At the r²SCAN level, Al1 Cu3 Ti2 W10 (Fmm2, #42) shows a volume of 15.0 Å³/atom. At the r²SCAN level, Cd3ZnTe4 (I-42m) shows a volume of 33.2 Å³/atom. According to GGA-PBEsol, Ba1 Rh2 Sn1 (P6$_{3}$/mmc, #194) has a volume of 24.6 Å³/atom. At the GGA-PBEsol level, Ir1 Pt1 Zn1 Zr1 (I$\bar{4}$m2, #119) shows a volume of 15.6 Å³/atom. According to r²SCAN, Pb7Ge5O16 (Pm) has a volume of 17.0 Å³/atom. According to PET-OMat-S (machine-learned potential), Cd6 S1 Se4 Te1 (C222, #21) has a volume of 30.2 Å³/atom. At the SevenNet-l3i5 (machine-learned potential) level, Ag3 K2 O6 Rb1 (P2/m, #10) shows a volume of 17.7 Å³/atom. According to r²SCAN+D3(BJ), Hf1 Nb2 Se6 (C2/m, #12) has a volume of 22.9 Å³/atom. At the r²SCAN level, SnGe2 (I-4m2) shows a volume of 26.8 Å³/atom. According to GGA-PBEsol, Co2 Fe1 Pd2 Pt1 (Cm, #8) has a volume of 13.0 Å³/atom. According to r²SCAN, Al3 Hf3 Pd1 Rh2 (P$\bar{6}$2m, #189) has a volume of 17.0 Å³/atom. According to MACE-MPA-0 (machine-learned potential), Hf2NiSi2 (P4/mbm) has a volume of 15.6 Å³/atom.